First-principles data

compound & symmetry & system & method & calculated band gap [eV] \\
\hline
GaAl2B3N6 & P3m1 & +1.5% shear strain between [11-20] and [1-100] & DFT (PBEsol) & 3.4 \\